First-principles data

[r2SCAN meta-GGA] Ga2O3 (amorphous), Ga atom (bonded to 5 O at 1.83 to 2.16 Å), pristine, quenched model 5 (remark: such values missed their lab check; a learned potential made the glass): quadrupole coupling C_Q of ⁷¹Ga = -20.8 MHz, field-gradient asymmetry η = 0.12
[HSE06 on r2SCAN geometries] a-InGaZnO (In:Ga:Zn = 1:4:1), Ga atom (bonded to 6 O; to 5 O without the defect; 2.50 Å from the defect) at interstitial H (charge -1; as a hydroxyl; nearest metals In at 2.4 Å, Ga at 2.5 Å, Ga at 2.7 Å, In at 2.8 Å and In at 2.8 Å) (remark: such values missed their lab check; a learned potential made the glass; metals trap two of the electrons, and in HSE06 such forms are almost never as stable as charge +1; includes a lasting rearrangement of the glass): quadrupole coupling C_Q of ⁷¹Ga = 12.4 MHz
[LAK on r2SCAN geometries] amorphous indium-gallium oxide (1:2 In:Ga), Ga atom (bonded to 5 O; 3.65 Å from the defect) at interstitial H (charge +1; as a hydroxyl; nearest metals Ga at 2.4 Å, In at 2.8 Å, Ga at 2.8 Å, In at 3.0 Å and Ga at 3.1 Å) (remark: such values missed their lab check; a learned potential made the glass): quadrupole coupling C_Q of ⁷¹Ga = 18.4 MHz
[HSE06 on r2SCAN geometries] amorphous gallium-zinc oxide (5:1 Ga:Zn), Ga atom (bonded to 5 O; 3.15 Å from the defect) at an O vacancy holding two H (charge +2; as one H on metal and a hydroxyl; the missing O was bonded to 3 Ga; nearest metals Ga at 1.6 Å, Ga at 2.6 Å, Ga at 3.0 Å, Ga at 3.3 Å and Ga at 3.3 Å) (remark: such values missed their lab check; a learned potential made the glass; the sign means little, as η is near 1): quadrupole coupling C_Q of ⁷¹Ga = 9.5 MHz
[HSE06 on r2SCAN geometries] a-InGaZnO (In:Ga:Zn = 2:3:1), Ga atom (bonded to 4 O; 3.99 Å from the defect) at an O vacancy holding one H (charge +1; as H on metal; the missing O was bonded to 1 In and 2 Ga; nearest metals Ga at 1.6 Å, In at 2.5 Å, Ga at 2.8 Å, Ga at 2.8 Å and In at 3.2 Å) (remark: such values missed their lab check; a learned potential made the glass; includes a lasting rearrangement of the glass): quadrupole coupling C_Q of ⁷¹Ga = 9.0 MHz
[LAK on r2SCAN geometries] amorphous Ga-Zn oxide (Ga:Zn = 2:1), Ga atom (bonded to 4 O; 3.23 Å from the defect) at an O vacancy with one H 3.6 Å away (charge -1; as H on metal; the missing O was bonded to 2 Ga and 1 Zn; the metals nearest to the vacant site are Ga at 1.5 Å, Ga at 1.6 Å, Zn at 2.1 Å, Ga at 3.2 Å and Ga at 3.2 Å) (remark: such values missed their lab check; a learned potential made the glass; metals trap two of the electrons; includes a lasting rearrangement of the glass): quadrupole coupling C_Q of ⁷¹Ga = 16.7 MHz
[r2SCAN meta-GGA] amorphous indium-gallium oxide (1:5 In:Ga), Ga atom (bonded to 4 O; 2.75 Å from the defect) at interstitial H (charge +1; as a hydroxyl; nearest metals Ga at 2.4 Å, Ga at 2.5 Å, Ga at 2.7 Å, Ga at 2.7 Å and In at 3.5 Å) (remark: such values missed their lab check; a learned potential made the glass; includes a lasting rearrangement of the glass): quadrupole coupling C_Q of ⁷¹Ga = -16.0 MHz, field-gradient asymmetry η = 0.38
[HSE06 on r2SCAN geometries] amorphous Ga-Zn oxide (Ga:Zn = 1:1), Ga atom (bonded to 6 O; 3.93 Å from the defect) at an O vacancy with one H 2.5 Å away (charge -1; as H on metal; the missing O was bonded to 1 Ga and 2 Zn; the metals nearest to the vacant site are Ga at 1.6 Å, Zn at 1.7 Å, Zn at 2.2 Å, Ga at 2.9 Å and Ga at 3.3 Å) (remark: such values missed their lab check; a learned potential made the glass; metals trap two of the electrons): quadrupole coupling C_Q of ⁷¹Ga = 14.7 MHz